Computed values

Y4Bi3PS4 [I-42m] / PET-OMat-S (machine-learned potential) / highest zone-centre vibration of the computed cell 253.2 cm⁻¹ / energy of mixing from YBiS and YPS in the P4/nmm structure 17.82 meV/atom
Ta2MoWS8 [Pmm2] / HSEsol / density of states within about 0.4 eV of the Fermi level 0.292 states/eV per atom
NaNiO6I [P312], (11-20) surface, 7.4 Å film / HISS / ionization energy 9.48 eV
TaNb4Ga3 [C2/c], V_{Ta}[0] center, supercell size: 32 atoms / r2SCAN+SOC / density of states within about 0.4 eV of the Fermi level 0.595 states/eV per atom
Ag3Cu2 [P4mm], Pd_{Cu} center (site 4 of 4), site fraction 1/16 / PBEsol / density of states within about 0.4 eV of the Fermi level 0.289 states/eV per atom
SrAuCuGe2 [I-4m2], Sn_{Ge} center, site fraction 1/10 / PBEsol / density of states within about 0.4 eV of the Fermi level 0.329 states/eV per atom
SrGeN2 [P2_1/c] / SCAN+rVV10 / mean electron effective mass 0.31 m_e
VSiO3, (001) film, around 10 Å in thickness, indices relative to the ordered structure's axes, outermost O exchanged for S / HSE06 / electron affinity 3.08 eV
UBi2O6 [P-3m1], (11-20) face, slab thickness = 3.9 Å / HSEsol / calculated band gap 3.84 eV
Sc2V2O7 [C2/m], (010) face, slab thickness = 8.9 Å / r²SCAN / net magnetic moment 0.18 μB/atom
Cd4HgSe5 [I-4m2], (100) face, slab thickness = 8.6 Å / mBEEF / calculated band gap 1.49 eV
L21 FeCo2Ga / PBEsol+DMFT / largest lasting moment of a d shell in the paramagnet 2.580 μB / largest instantaneous moment of a d shell 2.786 μB
NbFe2Pd [P4/mmm], Nb_{Fe}[0] center, 32 atoms per supercell, pure elements as reference / PBEsol / formation energy 0.88 eV
In2Ga2PSb3 [R-3m] / LDA / density of states within about 0.4 eV of the Fermi level 0.509 states/eV per atom
Nb3WSi2C6 [P3m1] / rev-vdW-DF2 / density of states within about 0.4 eV of the Fermi level 0.454 states/eV per atom
La2Bi2O4I3Br [I4mm] / rev-vdW-DF2 / formation energy -2.18 eV/atom